Calculated properties

With PBEsol, we obtain for a neutral oxygen interstitial ($\mathrm{O_{i}}$) in Ru$_3$PtNi$_3$Ge$_4$ (space group P3m1) (supercell size: 33 atoms, reference: pure elements) (remark: doubtful: a reported test of magnetic order or of stability may not show what is said of it) a formation energy E$_f$ of -1.86 eV. With HSE06, we obtain for neutral niobium on the ruthenium site ($\mathrm{Nb_{Ru}}$) in ZrNbRu$_2$ (space group P4/mmm) (supercell size: 32 atoms, reference: pure elements) (remark: doubtful: it includes the strain energy of another functional's geometry) a formation energy E$_f$ of -0.15 eV. With r2SCAN, we obtain for a neutral magnesium vacancy ($\mathrm{V_{Mg}}$) (site 1 of 2) in Mg$_3$ZnO$_4$ (space group C2/c) (supercell size: 32 atoms, reference: pure elements) a formation energy E$_f$ of 8.63 eV. With PET-OMAD-S (machine-learned potential), we obtain for a neutral germanium vacancy ($\mathrm{V_{Ge}}$) (next to 1 Ge, 1 Si and 2 Sn) in Sn$_3$Ge$_3$Si$_4$ (space group Cm) (supercell size: 30 atoms, reference: pure elements) a formation energy E$_f$ of 1.58 eV. Calculations on a neutral oxygen vacancy ($\mathrm{V_{O}}$) in LaCu$_2$O$_4$ (space group I4$_1$/a) (supercell size: 28 atoms, reference: pure elements) with r2SCAN yield a formation energy E$_f$ of 2.40 eV. With r2SCAN+D3(BJ), we obtain for a neutral xenon interstitial ($\mathrm{Xe_{i}}$) in Ac$_3$O$_4$I (space group P4/mmm) (supercell size: 32 atoms, reference: pure elements) a formation energy E$_f$ of 4.44 eV. Calculations on neutral arsenic on the antimony site ($\mathrm{As_{Sb}}$) in Al$_4$P$_2$AsSb (space group Amm2) (supercell size: 48 atoms, reference: pure elements) with HSE06 (remark: doubtful: it includes the strain energy of another functional's geometry) yield a formation energy E$_f$ of -1.06 eV. With SOGGA, we obtain for neutral selenium on the sulfur site ($\mathrm{Se_{S}}$) (site 2 of 4) in MgZn$_3$S$_2$Se$_2$ (space group P3m1) (supercell size: 64 atoms, reference: pure elements) (remark: doubtful: it includes the strain energy of another functional's geometry) a formation energy E$_f$ of 0.19 eV. Calculations on a neutral nitrogen vacancy ($\mathrm{V_{N}}$) (site 2 of 8) in InGa$_4$Al$_3$N$_8$ (space group Cm) (supercell size: 32 atoms, reference: pure elements) with HSE06 yield a formation energy E$_f$ of 5.40 eV. With PBEsol, we obtain for a neutral Al-on-Rh antisite (site 1 of 2) in Rh3CuAl4 (space group Pmmm) (32-atom cell, from the pure elements) a formation energy E$_f$ of 2.44 eV. Calculations on a neutral silver vacancy ($\mathrm{V_{Ag}}$) (site 3 of 6) in Ag$_{15}$In$_4$Bi (space group P4/mmm) (supercell size: 40 atoms, reference: pure elements) with r2SCAN+SOC (remark: doubtful: it includes the strain energy of another functional's geometry) yield a formation energy E$_f$ of 0.59 eV. Calculations on a neutral hafnium vacancy ($\mathrm{V_{Hf}}$) (13-fold site) in Hf$_4$O (space group R$\bar{3}$) (O-rich limit, 30-atom supercell) with r2SCAN (remark: doubtful) yield a formation energy E$_f$ of 1.63 eV.